fluorinated (010)-oriented beta-phase Ga2O3, fluorine areal density 11.6×10¹⁴ cm⁻², reaction Ga(CF3COO)2* + F* → Ga vacancy + GaF(CF3COO)2(g) at a top Ga atom (originally bonded to 3 F and 2 O), 1.37 nm² surface cell by r2SCAN+rVV10 (remark: not checked against measurements; the surface is metastable, as it has a lower form) -> desorption energy of the volatile etch product 5.99 eV
α-AlF3(11-20), reaction Al(py)2* + 3 F* → Al vacancy + AlF3(py)2(g) (py = pyridine) at a top Al atom (originally bonded to 5 F), 1.39 nm² surface cell by RPBE//r2SCAN+rVV10 (remark: not checked against measurements; a state may be metastable) -> desorption energy of the volatile etch product 1.35 eV
SnF4(001) surface, reaction Sn(HCOO)4* → Sn vacancy + Sn(HCOO)4(g) at a top Sn atom (originally bonded to 6 F), 1.65 nm² surface cell by r2SCAN+rVV10 (remark: not checked against measurements; a state may be metastable) -> desorption energy of the volatile etch product 4.05 eV
CuCl2(001) surface, reaction Cu(PEt3)2* + 2 Cl* → Cu vacancy + CuCl2(PEt3)2(g) at a top Cu atom (originally bonded to 4 Cl), 1.67 nm² surface cell by HSE06-D3(BJ)//r2SCAN+rVV10 (remark: not checked against measurements; a lower magnetic state may exist; a state may be metastable; a structure isn't fully relaxed; another spin state is close in energy; includes a change of distant moments; its electronic state is in doubt) -> desorption energy of the volatile etch product 2.46 eV